Ti3Mg2O8 (space group P-1) by PBE0 => static relative permittivity 35